Simulation summary

Crystal, Space group, Case, Theory, Remark, Result
intermediate in the aqueous cleavage of the Si-Br bond of Si(SiH3)3-Br (a cluster model of silicon after a halogen's etch) by HF, -, "3 further explicit waters, etchant at 1 mol/L, associative path; at this point: adduct", B3LYP-D4/C-PCM, -, Si–Br_LG distance (LG: leaving group) 2.884 Å; new Si–F bond length 1.744 Å; ∠(new ligand–central atom–leaving group) 179 deg
3C-SiC (F-43m) with In on 6.25% of the C sites (3.0×10²¹ cm⁻³), -, "periodic array of neutral dopants, at the undoped r2SCAN lattice, no spin-orbit coupling", r²SCAN, not checked against measurements; the valence band edge is ill-defined, calculated mean energy of the lowest impurity band in the gap (above the valence band edge) 1.10 eV; calculated bottom of the lowest impurity band in the gap (above the valence band edge) 0.89 eV; calculated top of the lowest impurity band in the gap (above the valence band edge) 1.59 eV; filling of the lowest impurity band in the gap 100 %; share on In of the lowest impurity band in the gap 31 %; share on In's neighbors of the lowest impurity band in the gap 27 %
monoclinic ZrO2, P21/c, "Os on Zr's site, net spin 1 μB at charge +3 and 2 μB at charge +2", HSE, -, offset ΔQ of the potential energy curve minima for charge states +3 and +2 1.96 amu^½ Å; ΔR_max between charge states +3 and +2 0.12 Å
gaseous [InF3]2, -, name: indium trifluoride dimer, r²SCAN-D4//ωB97X-D3(BJ), not checked against measurements, vertical ionization potential 12.43 eV; AIE (cation rearranges) 11.60 eV; vertical EA 2.08 eV; AEA with rearrangement upon electron attachment 3.17 eV; vertical detachment energy of the rearranged negative ion 4.82 eV
rhombohedral LaRh₃, "R3̄m, #166", r²SCAN geometry, HSE06 + Boltzmann transport with a constant mean free path, not checked against measurements, "orbital magnetoresistance with the field perpendicular to the current (three-axis average, field × mean free path = 100 T nm) 2.9 %; orbital magnetoresistance with the field perpendicular to the current (three-axis average, field × mean free path = 1000 T nm) 61 %; orbital Δρ/ρ (B ∥ I, three-axis average, Bℓ = 100 T nm) 1.2 %; orbital Δρ/ρ (B ∥ I, three-axis average, Bℓ = 1000 T nm) 20 %"
"wz-AlN:Ca,Ti with 8.33% Ca and 8.33% Ti as percentages of all cation sites", -, "film orientation (0001), -2% biaxial strain, Al₄₀Ca₄Ti₄N₄₈ simulation cell, one quasi-random structure", GGA-PBEsol, not checked against measurements, c-axis longitudinal acoustic velocity with piezoelectric stiffening 10.00 km/s
gas-phase reaction Rh(hfac)(chd) → Rh(chd) + hfac, -, "chd: 1,3-cyclohexadiene, hfac: hexafluoroacetylacetonato", r²SCAN-D4//PBE0-D3(BJ), not checked against measurements; a structure keeps a stray imaginary mode, bond strength as the dissociation enthalpy at T = 298 K 499.7 kJ mol⁻¹
wurtzite ZnO, P63mc, "In on Zn's site next to Sn on Zn's site, charge +1", r²SCAN, -, "net Bader charge of one oxygen atom located 1.6 Å from the centre of the defect -1.27 e; avg. Bader charge (2 O sites, 2.6 Å from defect center) -1.27 e; avg. Bader charge (2 O sites, 2.8 Å from defect center) -1.28 e; net Bader charge of one zinc atom located 2.8 Å from the centre of the defect 1.26 e; net Bader charge of one zinc atom located 2.9 Å from the centre of the defect 1.26 e; avg. Bader charge (2 O sites, 3.4 Å from defect center) -1.27 e"
"hydroxylated (101) surface of α-cristobalite SiO₂, 4.9 OH nm⁻², all single silanols", -, "reaction O-SiMe2(NMe2)* + H → O-SiMe(NMe2)* + CH4 (ligand's removal by a hydrogen atom; following O-H* + SiMe2(NMe2)2 → O-SiMe2(NMe2)* + HNMe2; the grafted Si is bonded to one O of the surface), 1.63 nm² simulation cell", ωB97M-V//r²SCAN+rVV10 with a CCSD(T) cluster correction, not checked against measurements, activation barrier from the adsorbed state 1.38 eV; ETS relative to separated reactants 1.40 eV; activation energy of the reverse reaction starting from the adsorbed products 2.14 eV; overall energy barrier including desorption (largest rise from any state to a later one) 1.40 eV
amorphous phase of In-Ga-Zn-O with 3:1:1 cation stoichiometry, -, "O atom (bonded to 2 Ga at 1.78 to 1.80 Å), defect-free, melt-quenched sample 3", HSE06 on r²SCAN geometries, "such values missed their lab check; a learned potential made the glass; the sign means little, as η is near 1", oxygen-17 quadrupolar coupling C_Q -5.32 MHz
SiH3N(CH3)2 adsorbed on Si-terminated tetragonal MoSi2(112) precovered with 16.9 Si per nm², -, 1.24 nm² cell, rev-vdW-DF2, the surface itself rearranges; the layer has a lower arrangement that the search missed, q_ads (Bader) -0.03 e; ΔΦ (after minus before adsorption) -1.31 eV; largest harmonic frequency of the adsorbed species 3019 cm-1
amorphous In-Ga-Zn oxide (In:Ga:Zn = 2:1:3), -, "Zn atom (bonded to 3 O and 1 H; to 4 O without the defect; 1.81 Å from the defect) at an O vacancy holding one H (charge -1; as H on metal; the missing O was bonded to 1 In, 1 Ga and 2 Zn; nearest metals In at 1.9 Å, Ga at 1.9 Å, Zn at 2.4 Å, Zn at 2.4 Å and Zn at 3.4 Å)", HSE06 on r²SCAN geometries, "such values missed their lab check; a learned potential made the glass; it may ionize in a larger cell; metals trap two of the electrons, and in HSE06 such forms are almost never as stable as charge +1", ⁶⁷Zn NQCC (C_Q) 37.5 MHz
NbO(NH₂)⁻ + NH₂ dissociation channel of gas-phase NbO(NH₂)₂⁻, -, -, ωB97M-V//ωB97X-D3(BJ), not checked against measurements; a ground state's spin is unsure, ΔE of dissociation at 0 K 4.18 eV
the reaction H2O* → OH* + H* on Si/Ti-terminated C54-TiSi2(131) (axes a < b < c), -, -, rev-vdW-DF2, -, "O-H bond length in the transition state (breaking bond) 1.34 Å; ν‡ (magnitude of the imaginary frequency, fixed slab) 1245 cm-1; net adsorbate charge at the transition state from Bader analysis -0.44 e; zero-point energy correction to the forward activation energy -0.19 eV"
amorphous In-Ga-Zn oxide (In:Ga:Zn = 2:1:1), -, "O atom (bonded to 1 In, 1 Ga and 1 Zn at 1.82 to 2.10 Å), defect-free, quenched sample 5", r²SCAN, such values missed their lab check; a learned potential made the glass, oxygen-17 quadrupolar coupling C_Q 3.66 MHz; asymmetry parameter η of the electric field gradient tensor 0.53
monoclinic (P21/c) HfO₂ where Gd and Ce occupy 6.25% and 3.12% of the cation sites and compensating vacancies occupy 1.56% of the O sites, -, "0 GPa, Hf₂₉Gd₂CeO₆₃ quasirandom supercell, single configuration", r²SCAN+rVV10, not checked against measurements, ΔE vs. Pca2_1 -21.0 meV per formula unit
one N atom on unsupported pristine monolayer WS₂ in the 1H phase, -, at the landing position, r²SCAN+rVV10, -, calculated E_LUMO − E_HOMO at Γ (81 sheet atoms per periodic cell) 0.80 eV
gaseous PtBr(CO), -, name: bromo(carbonyl)platinum, ωB97X-D3(BJ), -, zero-point vibrational energy 0.244 eV; smallest harmonic wavenumber 63 cm-1; highest ν_harm 2197 cm-1
clean Si(001)-(2×1) apart from the reaction site, -, "reaction Cl* + H* → HCl(g) (recombinative desorption) at the two atoms of one dimer (Si-Cl and Ge-H), 2.36 nm² simulation cell", rev-vdW-DF2//r²SCAN+rVV10, not checked against measurements, reaction energy ΔEr to the isolated products 2.16 eV
ferroelectric orthorhombic HfO₂, -, "Ti at the Hf position, charge-state-specific ground-state geometry", HSE, not checked against measurements, "charge-state transition level (−2/−1) referenced to the VBM 5.20 eV; pressure coefficient of ε(-1/-2) − EV 32 meV/GPa; shift per unit pressure of the (-1/-2) trap depth measured from the conduction band edge, EC − ET -24 meV/GPa"
"SiMe3(OMe) adsorbed on bare Si(100), with buckled dimers (p(2×2))", -, "intact molecule, surface coverage 0.85 nm^-2", RPBE-D3//r²SCAN+rVV10, "the same calculation in r2SCAN+rVV10 missed its lab check; at best metastable, as a reacted form is lower in r2SCAN+rVV10", "adsorption energy, defined as E(adsorbate/surface) − E(surface) − E(free adsorbate) -1.03 eV"
bare Ru(0001), -, "(cyclopentadienyl)tris(dimethylamido)hafnium adsorbed on a full inhibitor layer of hexafluoroacetylacetone (enol) (bound by Hhfac → C5HO2F6* + ½ H2; 2.5 per nm²), less one molecule per cell,, 1.57 nm² cell", rev-vdW-DF2//r²SCAN+rVV10, not checked against measurements, "energy of molecular adsorption, with negative values meaning bound -2.12 eV"
Σ = 9 (5 5 11)_1/(1 1 13)_2 asymmetrical tilt boundary about [11̄0] in f.c.c. rhodium, -, -, r²SCAN, not checked against measurements; may depend on the cell's size, "reversible work of separation into plain, relaxed crystal faces 4.15 J m⁻²"
HfO₂ with the monoclinic P21/c structure and 6.25% cationic substitution by Ti, -, "epitaxially strained to the (111) plane of the polar phase at +2% biaxial strain, in its own lowest-energy orientation, single Hf₃₀Ti₂O₆₄ SQS", r²SCAN+rVV10, -, average Born effective charge of Ti 5.11 e; average Born effective charge of Hf 5.19 e; average Born effective charge of O -2.59 e